DFT results

## Fe2Nb12PdRu (space group Fm-3)
revTPSS results
remark: doubtful: it includes the strain energy of another functional's geometry
mixing enthalpy with respect to Pm-3 Nb6FeRu and Pm-3 Nb6FePd: -7.181 meV per atom